Computed values

MVS gives a neutral iron-on-bismuth antisite (Fe_Bi) in rhombohedral Bi2FeAlO6 [R-3] (supercell of 40 atoms) (remark: not the ground state) a M_tot per cell of 24.98 Bohr magnetons and a largest atomic spin magnetic moment of 4.129 Bohr magnetons.
HSE06 predicts that W substituting for Hf in HfZrN2 [Pmmn] (1 in 8) (remark: doubtful: it includes the strain energy of another functional's geometry) has a ΔE_sub of 3.57 eV.
r2SCAN predicts that the (100) facet of tetragonal ordered Ba0.5Ca0.5 [P4/nmm] (7.0 Å thick film) has a nearest-neighbor distance averaged over all atoms of 4.039 Å, a geometric slab thickness excluding atomic radii of 5.187 Å and a minimum atomic pair distance r_min of 3.931 Å.
PBEsol gives a neutral vacancy on the selenium sublattice (V_Se) (next to 2 Cd and 2 Zn) in monoclinic ordered Cd0.2Zn0.8Se0.4Te0.6 [Cm] (supercell of 30 atoms) an average outward displacement of the defect's nearest neighbors of -0.324 Å and a greatest distance moved by any host atom of 0.809 Å.
MACE-MPA-0 (machine-learned potential) predicts that the (110) facet of Heusler HoAu2In (9.8 Å thick film) has a specific surface energy of 0.79 J/m2.
r2SCAN predicts that the (100) facet of alpha-WB [I41/amd] (7.8 Å thick film) has a specific surface energy of 3.81 J/m2.
rev-vdW-DF2 gives rhombohedral SrMo15 [R-3m] (two solute atoms far from each other) an electronic density of states near the Fermi level (within about 0.4 eV) of 0.658 states/eV per atom.
HSE06 predicts that a neutral vacancy on the molybdenum sublattice (V_Mo) in cubic MoNi3 [Pm-3n] (supercell of 32 atoms) has a calculated energy separation between the highest filled and lowest empty states of 0.000 eV.
PBEsol predicts that monoclinic ordered La4PtSeTe1.5S0.5 [C2/m] has an electronic density of states near the Fermi level (within about 0.4 eV) of 0.701 states/eV per atom and an enthalpy of mixing ΔH_mix from the Imma end members La4PtSeS2 and La4PtSeTe2 of 40.52 meV atom⁻¹.
HSE12s predicts that substitutional sodium on the calcium site (Na_Ca) in tetragonal Ca2PtZn3Ga4 [P-4m2] (substitution level 1/8) has an electronic density of states near the Fermi level (within about 0.4 eV) of 0.334 states/eV per atom.
HSE06 gives monoclinic ordered CuCNSe0.25S0.75 [Cm] an enthalpy of mixing ΔH_mix from the P63mc end members CuCNS and CuCNSe of 2.396 meV atom⁻¹.
r2SCAN+SOC predicts that the (11-20) facet of rhombohedral AgCrTe2 [R-3m] (3.9 Å thick film) has a WF of 5.24 eV.
r2SCAN predicts that trigonal LiBa3Nb2O9 [P-3m1] has an electronic density of states near the Fermi level (within about 0.4 eV) of 0.652 states/eV per atom.
r2SCAN gives a neutral Ga vacancy in Ta3GaC2 [P63/mmc] (48-atom cell) an average outward displacement of the defect's nearest neighbors of -0.015 Å and a greatest distance moved by any host atom of 0.075 Å.
LDA gives the (100) surface of Ag3Sn [Imm2] (4.7 Å film) (remark: doubtful: it includes the strain energy of another functional's geometry) a specific surface energy of 1.07 J/m2.
HSE06 gives orthorhombic AgAu3Cu2Ga4 [Amm2] a calculated band-gap energy of 0.00 eV.